TaAs in I4_1md, tetragonal was studied in r2SCAN meta-GGA, where its rigidity modulus equals 104 GPa, its Young's modulus equals 264 GPa, its Poisson's ratio ν equals 0.27, its D_calc equals 12.2 g/cm³, its bulk modulus under hydrostatic loading equals 186 GPa and its universal elastic anisotropy (AU) equals 0.52.
Within r2SCAN meta-GGA, CaPtTeO6 in P312, trigonal is found to have a rigidity modulus of 55.9 GPa, a Young's modulus of 144 GPa, a Poisson's ratio ν of 0.29, a D_calc of 6.47 g/cm³, a bulk modulus under hydrostatic loading of 102 GPa and a universal elastic anisotropy (AU) of 0.68.
Within r2SCAN meta-GGA, BaSeO3 in Pnma is found to have a rigidity modulus of 26.1 GPa, a Young's modulus of 66.6 GPa, a Poisson's ratio ν of 0.27, a D_calc of 5.02 g/cm³, a bulk modulus under hydrostatic loading of 48.3 GPa and a universal elastic anisotropy (AU) of 0.36.
LaZn3Ga4 in P4/mmm, tetragonal was studied in r2SCAN meta-GGA, where its rigidity modulus equals 45.9 GPa, its Young's modulus equals 115 GPa, its Poisson's ratio ν equals 0.25, its D_calc equals 6.80 g/cm³, its bulk modulus under hydrostatic loading equals 76.2 GPa and its universal elastic anisotropy (AU) equals 0.15.
La6YS8 in Fm-3m was studied in r2SCAN+rVV10, where its rigidity modulus equals 40.7 GPa, its Young's modulus equals 104 GPa, its Poisson's ratio ν equals 0.27, its D_calc equals 4.93 g/cm³, its bulk modulus under hydrostatic loading equals 75.7 GPa and its universal elastic anisotropy (AU) equals 1.5.
TlUH2Br8 in P-1 was studied in r2SCAN+rVV10, where its rigidity modulus equals 3.8 GPa, its Young's modulus equals 10.1 GPa, its Poisson's ratio ν equals 0.34, its D_calc equals 4.65 g/cm³, its bulk modulus under hydrostatic loading equals 10.1 GPa and its universal elastic anisotropy (AU) equals 7.6.
Within r2SCAN meta-GGA, Ba2BN2Cl in I4132 is found to have a rigidity modulus of 15.0 GPa, a Young's modulus of 41.0 GPa, a Poisson's ratio ν of 0.36, a D_calc of 4.34 g/cm³, a bulk modulus under hydrostatic loading of 50.3 GPa and a universal elastic anisotropy (AU) of 0.28. In the lab, Ba2BN2Cl (cubic) shows a density of 4.44 g/cm³ (173 K, calculated from X-ray cell).
Within r2SCAN meta-GGA, SrGeF6 in R-3, rhombohedral is found to have a rigidity modulus of 11.1 GPa, a Young's modulus of 25.2 GPa, a Poisson's ratio ν of 0.14, a D_calc of 3.80 g/cm³, a bulk modulus under hydrostatic loading of 10.2 GPa and a universal elastic anisotropy (AU) of 19.
Within r2SCAN meta-GGA, Pt7Zn12 in Pbam, orthorhombic is found to have a rigidity modulus of 58.4 GPa, a Young's modulus of 156 GPa, a Poisson's ratio ν of 0.34, a D_calc of 12.8 g/cm³, a bulk modulus under hydrostatic loading of 159 GPa and a universal elastic anisotropy (AU) of 0.86.
Within r2SCAN meta-GGA, ScZr2 in P6/mmm, hexagonal is found to have a rigidity modulus of 53.9 GPa, a Young's modulus of 133 GPa, a Poisson's ratio ν of 0.24, a D_calc of 5.47 g/cm³, a bulk modulus under hydrostatic loading of 84.0 GPa and a universal elastic anisotropy (AU) of 0.15.
MgFe6Ga6 in Immm, orthorhombic was studied in r2SCAN meta-GGA, where its rigidity modulus equals 63.3 GPa, its Young's modulus equals 161 GPa, its Poisson's ratio ν equals 0.27, its D_calc equals 7.10 g/cm³, its bulk modulus under hydrostatic loading equals 117 GPa and its universal elastic anisotropy (AU) equals 0.81.
Within r2SCAN meta-GGA, Ti2CO in R3m is found to have a rigidity modulus of 148 GPa, a Young's modulus of 369 GPa, a Poisson's ratio ν of 0.24, a D_calc of 5.12 g/cm³, a bulk modulus under hydrostatic loading of 238 GPa and a universal elastic anisotropy (AU) of 0.48.
trigonal SbI3 was studied in r2SCAN+rVV10, where its rigidity modulus equals 7.7 GPa, its Young's modulus equals 19.4 GPa, its Poisson's ratio ν equals 0.25, its D_calc equals 5.07 g/cm³, its bulk modulus under hydrostatic loading equals 12.9 GPa and its universal elastic anisotropy (AU) equals 0.71. Experimentally, SbI3 (R-3) has a density of 4.85 g/cm³.
Within r2SCAN meta-GGA, Pd7Ge2Bi in I4/mmm, tetragonal is found to have a rigidity modulus of 41.8 GPa, a Young's modulus of 115 GPa, a Poisson's ratio ν of 0.37, a D_calc of 10.9 g/cm³, a bulk modulus under hydrostatic loading of 146 GPa and a universal elastic anisotropy (AU) of 0.47.
FePt9Ga2 in P4/mmm, tetragonal was studied in r2SCAN meta-GGA, where its rigidity modulus equals 85.1 GPa, its Young's modulus equals 229 GPa, its Poisson's ratio ν equals 0.34, its D_calc equals 18.2 g/cm³, its bulk modulus under hydrostatic loading equals 243 GPa and its universal elastic anisotropy (AU) equals 0.23.
Within r2SCAN meta-GGA, V2AuC in P6_3/mmc, hexagonal is found to have a rigidity modulus of 96.0 GPa, a Young's modulus of 249 GPa, a Poisson's ratio ν of 0.30, a D_calc of 10.4 g/cm³, a bulk modulus under hydrostatic loading of 203 GPa and a universal elastic anisotropy (AU) of 0.25.
Within r2SCAN meta-GGA, MgPtGa2 in Cmcm is found to have a rigidity modulus of 31.4 GPa, a Young's modulus of 85.8 GPa, a Poisson's ratio ν of 0.37, a D_calc of 8.75 g/cm³, a bulk modulus under hydrostatic loading of 105 GPa and a universal elastic anisotropy (AU) of 2.7.
Within r2SCAN+U, ZnFe2(SeO3)4 in Pc is found to have a rigidity modulus of 26.7 GPa, a Young's modulus of 68.5 GPa, a Poisson's ratio ν of 0.28, a D_calc of 4.26 g/cm³, a bulk modulus under hydrostatic loading of 52.8 GPa and a universal elastic anisotropy (AU) of 0.25.
TaMo2 in I4/mmm, tetragonal was studied in r2SCAN meta-GGA, where its rigidity modulus equals 116 GPa, its Young's modulus equals 302 GPa, its Poisson's ratio ν equals 0.30, its D_calc equals 12.6 g/cm³, its bulk modulus under hydrostatic loading equals 253 GPa and its universal elastic anisotropy (AU) equals 0.17.
Within r2SCAN meta-GGA, SrRuF6 in P-1, triclinic is found to have a rigidity modulus of 25.7 GPa, a Young's modulus of 66.1 GPa, a Poisson's ratio ν of 0.29, a D_calc of 4.89 g/cm³, a bulk modulus under hydrostatic loading of 50.7 GPa and a universal elastic anisotropy (AU) of 0.47.
Y3Cu7Zn2 in R-3m, rhombohedral was studied in r2SCAN meta-GGA, where its rigidity modulus equals 41.2 GPa, its Young's modulus equals 109 GPa, its Poisson's ratio ν equals 0.32, its D_calc equals 7.29 g/cm³, its bulk modulus under hydrostatic loading equals 103 GPa and its universal elastic anisotropy (AU) equals 0.11.
Within r2SCAN meta-GGA, Rb4KHg3F12 in Im-3m, cubic is found to have a rigidity modulus of 10.9 GPa, a Young's modulus of 30.3 GPa, a Poisson's ratio ν of 0.39, a D_calc of 5.23 g/cm³, a bulk modulus under hydrostatic loading of 45.3 GPa and a universal elastic anisotropy (AU) of 2.0.
Within r2SCAN+U, CaMn2O6 in C2/m, monoclinic is found to have a rigidity modulus of 54.8 GPa, a Young's modulus of 142 GPa, a Poisson's ratio ν of 0.30, a D_calc of 3.85 g/cm³, a bulk modulus under hydrostatic loading of 112 GPa and a universal elastic anisotropy (AU) of 0.77.
Ba8Zr3Sb4O24 in I4/mmm, tetragonal was studied in r2SCAN meta-GGA, where its rigidity modulus equals 86.0 GPa, its Young's modulus equals 214 GPa, its Poisson's ratio ν equals 0.24, its D_calc equals 6.52 g/cm³, its bulk modulus under hydrostatic loading equals 138 GPa and its universal elastic anisotropy (AU) equals 0.01.
YScAs in I4/mmm, tetragonal was studied in r2SCAN meta-GGA, where its rigidity modulus equals 53.0 GPa, its Young's modulus equals 130 GPa, its Poisson's ratio ν equals 0.23, its D_calc equals 5.16 g/cm³, its bulk modulus under hydrostatic loading equals 80.0 GPa and its universal elastic anisotropy (AU) equals 0.13.
BaEr4Si5O17 in P21/m was studied in r2SCAN meta-GGA, where its rigidity modulus equals 58.0 GPa, its Young's modulus equals 151 GPa, its Poisson's ratio ν equals 0.30, its D_calc equals 5.72 g/cm³, its bulk modulus under hydrostatic loading equals 124 GPa and its universal elastic anisotropy (AU) equals 0.68.
SrNiN3 in C2/m, monoclinic was studied in r2SCAN meta-GGA, where its rigidity modulus equals 14.4 GPa, its Young's modulus equals 39.1 GPa, its Poisson's ratio ν equals 0.35, its D_calc equals 3.69 g/cm³, its bulk modulus under hydrostatic loading equals 42.3 GPa and its universal elastic anisotropy (AU) equals 3.1.
Within r2SCAN+rVV10, In3SnBi in P2_1/m, monoclinic is found to have a rigidity modulus of 21.5 GPa, a Young's modulus of 56.4 GPa, a Poisson's ratio ν of 0.31, a D_calc of 8.09 g/cm³, a bulk modulus under hydrostatic loading of 49.2 GPa and a universal elastic anisotropy (AU) of 1.6.
Within r2SCAN meta-GGA, CdZn3Se4 in P-43m is found to have a rigidity modulus of 24.8 GPa, a Young's modulus of 65.5 GPa, a Poisson's ratio ν of 0.32, a D_calc of 5.36 g/cm³, a bulk modulus under hydrostatic loading of 61.2 GPa and a universal elastic anisotropy (AU) of 0.80.
C5H14AsF3O2P2 in P-1 was studied in r2SCAN+rVV10, where its rigidity modulus equals 7.2 GPa, its Young's modulus equals 18.8 GPa, its Poisson's ratio ν equals 0.30, its D_calc equals 1.96 g/cm³, its bulk modulus under hydrostatic loading equals 15.2 GPa and its universal elastic anisotropy (AU) equals 0.85.
Within r2SCAN+rVV10, Ba8Rh2O in C2/m is found to have a rigidity modulus of 5.6 GPa, a Young's modulus of 14.9 GPa, a Poisson's ratio ν of 0.33, a D_calc of 4.60 g/cm³, a bulk modulus under hydrostatic loading of 14.5 GPa and a universal elastic anisotropy (AU) of 4.3.
MnNiSn in F-43m, cubic was studied in r2SCAN meta-GGA, where its rigidity modulus equals 44.3 GPa, its Young's modulus equals 116 GPa, its Poisson's ratio ν equals 0.31, its D_calc equals 7.52 g/cm³, its bulk modulus under hydrostatic loading equals 102 GPa and its universal elastic anisotropy (AU) equals 0.01.